O_i defect in amorphous In-Ga-Zn oxide, cation ratio In:Ga:Zn = 1:4:1, at a site where it rests at charge 0 as a peroxide ion, with O bonded to In at 2.17 Å, In at 2.23 Å, and O bonded to Ga at 1.93 Å, Ga at 2.02 Å, Fermi level at the conduction band minimum, against ½O2 by r²SCAN (remark: a learned potential made the glass; not checked against measurements, and a related check on crystals missed; a single hole may be bound too weakly; one site in one model) => defect formation energy E^f[X^q] for q = -1 0.04 eV
the aqueous cleavage of the Si-N bond of SiH2(NH2)-NHSiH3 (a cluster model of hydrogen-rich nitride or polysilazane) by water, 3 further explicit waters, in pure water, associative path by ωB97M-V/C-PCM//B3LYP-D4 (remark: this method missed its lab check; in ωB97M-V/SMD it lies below a neighboring minimum, so is no barrier from that side) => ΔG(TS3, H transfer) vs. separated reactants at 25 °C 24.7 kJ/mol
the gas-phase dissociative ionization e⁻ + Hf(vinyl)Cl3 → Hf(vinyl)Cl2⁺ + Cl + 2 e⁻ by B2GP-PLYP-D3(BJ)//ωB97X-D3(BJ) (remark: not checked against measurements) => thermochemical threshold at 0 K 12.20 eV
the aqueous cleavage of the Si-N bond of Si(NH2)3-NH2 (a cluster model of silicon nitride) by HF with H3O⁺, 3 further explicit waters, etchant at 1 mol/L, its parts already together, associative path by DLPNO-CCSD(T)/CBS//B3LYP-D4 plus ωB97M-V/SMD solvation (remark: this method missed its lab check) => ΔG(INT3, adduct) vs. separated reactants at 25 °C -118.4 kJ/mol, Gibbs free energy of the fourth intermediate (adduct) relative to the separated reactants at 25 °C -111.5 kJ/mol, free energy ΔG at 25 °C of transition state 4 (formation of the Si-F bond) relative to the free reactants -88.1 kJ/mol, ΔG for forming the fifth intermediate, an adduct, from the separate reactants at 25 °C -166.3 kJ/mol, Gibbs free energy of intermediate 6 (adduct) relative to the separated reactants at 25 °C -168.0 kJ/mol, free energy of TS5 (Si-N bond breaking) at 25 °C with respect to the separated reactants -139.7 kJ/mol
bare Mo(110), reaction Mo(CO)6 → Mo(CO)5* + CO* at a full inhibitor layer of 1,3-dimethylimidazol-2-ylidene (bound by IMe → C5H7N2* + ½ H2; 2.6 per nm²), 1.54 nm² cell by optB88-vdW//r2SCAN+rVV10 (remark: not checked against measurements; an unconfirmed saddle; the inhibitors move aside, over an unknown barrier) => apparent activation energy relative to the separated reactants 0.91 eV, activation barrier relative to the adsorbed state 1.59 eV, ΔETS = ETS(with inhibitor) − ETS(without inhibitor), best site on each surface 5.22 eV
gas-phase dissociative electron attachment e⁻ + Al(OEt)3 → Al(OEt)2 + OEt⁻ by ωB97M-V//ωB97X-D3(BJ) (remark: not checked against measurements) => thermochemical threshold at 0 K 3.39 eV
amorphous In-Ga-Zn oxide (In:Ga:Zn = 2:2:1), O atom (bonded to 1 Ga and 2 Zn at 1.83 to 1.91 Å), defect-free, quenched sample 6 by HSE06 on r2SCAN geometries (remark: such values missed their lab check; a learned potential made the glass) => ¹⁷O QCC (C_Q) 5.23 MHz
amorphous hydrogenated silicon carbide (a-SiC:H) containing 42 at.% hydrogen (Si40C44H60 model), reaction Si-Si + HCl → Si-Cl + H-Si of one molecule with one Si-Si bond, lowest found in a search over such bonds by r2SCAN+rVV10 (remark: this method missed its lab check on reaction energies; the glass is a bond-switching model) => ΔrE relative to the infinitely separated molecule and glass, negative if exoergic -0.97 eV
HfCl4 on an initially clean (10-10) surface of GaN, coverage 1.01 per nm², intact by ωB97M-V//r2SCAN+rVV10 (remark: not checked against measurements) => electronic adsorption energy ΔE_ads, exothermic negative -4.16 eV
cubic aluminium arsenide, C substitutional on Al, charge -1, no free-carrier scattering, 1e20 defects/cm³ by HSE06 (partly with r2SCAN force constants) + T-matrix and Boltzmann transport (remark: the same calculation in r2SCAN missed its lab check on dopants that give free carriers; from a small supercell, whose images affect the defect strongly; the force constants are rough) => lattice thermal conductivity κL at 300 K in the mass-only approximation for defect scattering 91.2 W/(m K)
gaseous SbH2(SiH3), name: dihydrido(silyl)antimony by PBE0-D3(BJ)//ωB97X-D3(BJ) (remark: not checked against measurements; the ion is at best metastable) => AEA -0.02 eV, E(neutral) − E(anion) at the anion's equilibrium geometry 0.92 eV
non-crystalline In–Ga–Zn oxide with [In]:[Ga]:[Zn] = 1:2:1, O atom (bonded to 2 Ga and 1 Zn; 3.92 Å from the defect) at interstitial H (charge +1; as a hydroxyl; nearest metals Ga at 2.4 Å, Ga at 2.4 Å, Ga at 2.7 Å, Ga at 2.8 Å and Ga at 3.2 Å) by r²SCAN (remark: such values missed their lab check; a learned potential made the glass; includes a lasting rearrangement of the glass) => ¹⁷O QCC (C_Q) 5.98 MHz, electric-field-gradient (EFG) asymmetry η 0.70
vitreous Al2O3, reaction Al-O + H2O → Al-OH + H-O of one molecule with one Al-O bond, at one 1.78 Å bond picked as typical, with the attacked Al bonded to 5 O, and the leaving O to 3 Al at angles of 129° and 136° to the bond by r2SCAN on r2SCAN+rVV10 geometries (remark: barely checked against measurements; a learned potential made the glass; other bonds change too; probably about 0.2 eV too low, to judge by coupled cluster on molecules; the search is unsure in glasses with a metal; includes the molecule's move from another atom, where it may react more easily; the attacked bond doesn't fully break; a higher saddle may lie on the way) => ETS − E(lowest state of the molecule beside the bond) 1.48 eV
melt-quenched amorphous InGaZnO4 (quench rate 3 K/ps), O atom (bonded to 1 In, 1 Ga and 1 Zn; 3.90 Å from the defect) at interstitial H (charge +1; as a hydroxyl; nearest metals Ga at 2.3 Å, Ga at 2.6 Å, In at 2.8 Å, In at 3.1 Å and In at 3.1 Å) by HSE06 on r2SCAN geometries (remark: such values missed their lab check; a learned potential made the glass) => ¹⁷O QCC (C_Q) 4.71 MHz
neutral As atom interacting with a neutral Lu atom in vacuum, lowest electronic state found, relative to the separate atoms by scalar-relativistic PBE0 (remark: not checked against measurements) => pair potential V(r) at r = 1.4 Å 30.56 eV, pair potential V(r) at r = 1.5 Å 19.61 eV, pair potential V(r) at r = 1.6 Å 12.24 eV, pair potential V(r) at r = 1.8 Å 3.528 eV, pair potential V(r) at r = 2 Å -0.600 eV, pair potential V(r) at r = 2.2 Å -2.241 eV
N dangling bond (backed by three Ga) with added H near the interface of SiO2 on the polar faces of Al0.25Ga0.75N, 1.1 Å into the Al0.25Ga0.75N from interface 2, the N face, (000-1), of Al0.25Ga0.75N against SiO2 by r²SCAN (remark: one site in one model; one charge is only metastable; a lower structure may be missing; the same calculation in HSE06 missed its lab check) => thermodynamic charge-state transition energy (+1/0) from the valence band top of Al0.25Ga0.75N -0.10 eV
neutral Cl atom interacting with a neutral Ti atom in vacuum, lowest electronic state found, relative to the separate atoms by scalar-relativistic MP2 (remark: not checked against measurements) => pair potential V(r) at r = 0.2 Å 7288.3 eV, pair potential V(r) at r = 0.25 Å 4691.2 eV, pair potential V(r) at r = 0.3 Å 3110.0 eV, pair potential V(r) at r = 0.35 Å 2120.8 eV, pair potential V(r) at r = 0.4 Å 1501.7 eV, pair potential V(r) at r = 0.45 Å 1098.4 eV
the reaction Ta((CH3)3CN)(N(CH3)2)3(NH2)* → Ta((CH3)3CN)(N(CH3)2)3(NH)* + H* on N-terminated ε-TaN(10-11) by RPBE//rev-vdW-DF2 => barrier height from the adsorbed reactant to the transition state 0.80 eV
gas-phase reaction GaMe3(NCMe) → GaMe3 + MeCN, NCMe: acetonitrile by a collision-limit estimate on r2SCAN-D4//PBE0-D3(BJ) (remark: not checked against measurements) => log10 of the upper limit to the high-pressure-limit rate constant (s⁻¹) at 200 °C 12.4
SiH2Cl2 adsorbed on Cu(111) by optB88-vdW//rev-vdW-DF2 (remark: the same calculation in rev-vdW-DF2 missed its lab check on binding energies) => ΔG of adsorption at 200 °C and a pressure of 10 Pa, harmonic adsorbate model 0.82 eV, ΔG of adsorption at 300 °C and a pressure of 10 Pa, harmonic adsorbate model 1.07 eV, ΔG of adsorption at 400 °C and a pressure of 10 Pa, harmonic adsorbate model 1.31 eV
baddeleyite (zirconium(IV) oxide), Pb substitutional on Zr, with the pure elements as reservoirs by r2SCAN with HSE06 band edges (remark: not checked against measurements) => defect formation energy with EF halfway between the VBM and CBM 8.79 eV, q minimizing the formation energy E_f(q) at EF = Eg/2 above the VBM 0.00 e
amorphous In-Ga-Zn oxide (In:Ga:Zn = 2:1:2), O atom (bonded to 2 Ga and 1 Zn; 3.62 Å from the defect) at interstitial H (charge +1; as a hydroxyl; nearest metals Ga at 2.4 Å, In at 2.4 Å, In at 2.7 Å, Zn at 2.8 Å and Zn at 3.0 Å) by LAK on r2SCAN geometries (remark: such values missed their lab check; a learned potential made the glass) => ¹⁷O QCC (C_Q) 4.31 MHz
low quartz (silicon(IV) oxide), interstitial H adjacent to a C substitutional on Si, charge 0, spin 1/2, about C1 symmetry by PBEsol on HSE06 geometries (remark: this charge is never the stable one) => combined contribution of all carbon atoms to the net spin magnetisation 0.63 electrons, combined contribution of all hydrogen atoms to the net spin magnetisation 0.01 electrons, combined contribution of all oxygen atoms to the net spin magnetisation 0.33 electrons, combined contribution of all silicon atoms to the net spin magnetisation 0.03 electrons
non-defect Al-O bond near the interface of a-In3GaZn2O8 covered by a-Al2O3, 2.8 Å into the amorphous Al2O3 from interface 2, total charge 0, reaction: among the atoms of Al-O + HF, a step that breaks O-Al, Al-O, Al-O and O-H and forms Al-O, Al-O and O-H by HISS (remark: one path at one site in one model; a more direct path may be much lower; more than one step, with one saddle converged; not checked against measurements) => barrier for the forward reaction 0.50 eV, activation energy of the reverse reaction 1.11 eV
isolated Rh adatom on B20-phase RhSi(100) with mixed Rh/Si termination, ideal cut, lowest-energy termination by PBEsol + transition-state theory with r2SCAN vibrations (remark: the same calculation in r2SCAN missed its lab check on pure metals' adatoms; a lower path may exist) => log₁₀[D/(cm² s⁻¹)] of the defect itself at 300 °C in the slower of two perpendicular surface directions -16.3, log10 δD (surface mass transport, cm³/s, 100 °C, slower of two perpendicular surface axes, stoichiometric crystal) -50.1, log10 δD (surface mass transport, cm³/s, 300 °C, slower of two perpendicular surface axes, stoichiometric crystal) -36.1, log10 δD (surface mass transport, cm³/s, 400 °C, slower of two perpendicular surface axes, stoichiometric crystal) -32.3
non-crystalline In–Ga–Zn oxide with [In]:[Ga]:[Zn] = 1:3:6, O atom (bonded to 2 Ga and 1 Zn at 1.80 to 2.01 Å), defect-free, quenched sample 3 by LAK on r2SCAN geometries (remark: such values missed their lab check; a learned potential made the glass; the sign means little, as η is near 1) => ¹⁷O QCC (C_Q) 5.16 MHz
hydroxylated wurtzite ZnO(0001), with 5.6 bridging OH per nm², band of the antisymmetric C-H stretch of CH3 bonded to Si (6 modes per cell) at the reacting site after the step O-H* + SiMe3(NMe2) → O-SiMe3* + HNMe2, 1.1 nm² cell by r2SCAN+rVV10 (remark: not checked against measurements; the slab has an unscreened polarization field; the product may have lower forms) => out-of-plane IR intensity per cell 38 km/mol
Ni(111) with an adlayer of Zn atoms, 0.85 nm² cell by rev-vdW-DF2 (remark: lies above a mixture of thinner and denser layers in rev-vdW-DF2) => work function at an adsorbate density of 4.7 nm⁻² 4.66 eV, Δq_Bader per adsorbate (mean, negative for electron gain) at 4.7 nm⁻² 0.15 e, work function at an adsorbate density of 7.1 nm⁻² 4.57 eV, Δq_Bader per adsorbate (mean, negative for electron gain) at 7.1 nm⁻² 0.14 e, work function at an adsorbate density of 9.4 nm⁻² 4.40 eV, Δq_Bader per adsorbate (mean, negative for electron gain) at 9.4 nm⁻² 0.13 e
H2O on freestanding 1L-WS2, coverage 0.72 per nm², intact by ωB97M-V//r2SCAN+rVV10 (remark: not checked against measurements) => electronic adsorption energy ΔE_ads, exothermic negative -0.14 eV
gaseous GaCl2(NH2), name: amidodichlorogallium by B2GP-PLYP-D3(BJ)//ωB97X-D3(BJ) => ionisation energy (vertical) 10.38 eV
B at the symmetric [1-210] tilt grain boundary with (20-21) boundary plane in hcp Ru, one solute atom per 0.72 nm² by RPBE (remark: the same calculation in r2SCAN missed its lab check) => energy change on moving the solute from an interstitial site in bulk Ru to the most stable segregation site -1.45 eV
Hf0.5Zr0.5O2 (Pca2₁), (111) film at +2% biaxial strain, one quasi-random Hf16Zr16O64 cell, uniform polarization reversal with the polar and spacer layers swapping roles by LDA (remark: the same calculation in r2SCAN+rVV10 missed its lab check; another path to the same state is lower; real films switch at far lower fields) => theoretical intrinsic coercivity from the steepest slope of the polarization-reversal path, forward 18.4 MV/cm, backward intrinsic coercive field (maximum-slope estimate from the switching path) 18.2 MV/cm